[r2SCAN] ZrSnS2Se2, ultrathin sheet, -0.5% biaxial strain in its plane: energy difference ΔE with respect to the unstrained lattice = 0.547 meV atom⁻¹, mean in-plane 2D stress (positive = tensile) = -0.424 N/m
[SevenNet-0 (machine-learned potential)] Mo3CrN4 in P-6m2, -1.6% biaxial strain in the (0001) plane: energy difference ΔE with respect to the unstrained lattice = 10.61 meV atom⁻¹, mean in-plane stress (negative in compression) = -11.38 GPa